Computed values

r²SCAN gives a Zn atom (bonded to 4 O; to 5 O without the defect; 3.99 Å from the defect) at an O vacancy holding two H (charge 0; as two H on metals; the missing O was bonded to 2 In and 2 Zn; nearest metals Zn at 2.1 Å, Zn at 2.2 Å, In at 2.2 Å, In at 2.5 Å and Zn at 3.5 Å) in amorphous mixed oxide of indium, gallium and zinc in the atomic proportions 1:1:2 (remark: such values missed their lab check; a learned potential made the glass) a ⁶⁷Zn quadrupole coupling constant (C_Q) of -18.3 MHz and an EFG asymmetry parameter η of 0.51. HSE06 on r2SCAN geometries gives a Zn atom (bonded to 4 O; 3.50 Å from the defect) at interstitial H (charge +1; as a hydroxyl; nearest metals Zn at 2.3 Å, Zn at 2.4 Å, Zn at 2.4 Å, Zn at 2.6 Å and Zn at 2.6 Å) in a-In-Zn-O (cation ratio In:Zn = 1:3) (remark: such values missed their lab check; a learned potential made the glass) a ⁶⁷Zn quadrupole coupling constant (C_Q) of -20.2 MHz. HSE06 on r2SCAN geometries gives a Zn atom (bonded to 4 O; 3.79 Å from the defect) at an O vacancy (charge 0; the missing O was bonded to 1 Ga and 2 Zn; nearest metals Ga at 1.6 Å, Zn at 1.6 Å, Zn at 1.7 Å, Zn at 3.2 Å and Ga at 3.3 Å) in a-Ga-Zn-O (cation ratio Ga:Zn = 1:5) (remark: such values missed their lab check; a learned potential made the glass) a ⁶⁷Zn quadrupole coupling constant (C_Q) of -6.5 MHz. LAK on r2SCAN geometries gives a Zn atom (bonded to 4 O; to 5 O without the defect; 2.10 Å from the defect) at an O vacancy (charge 0; the missing O was bonded to 1 In and 3 Zn; nearest metals In at 1.5 Å, Zn at 2.0 Å, Zn at 2.1 Å, Zn at 2.2 Å and Ga at 3.9 Å) in amorphous InGaZnO4 (remark: such values missed their lab check; a learned potential made the glass) a ⁶⁷Zn quadrupole coupling constant (C_Q) of -16.0 MHz.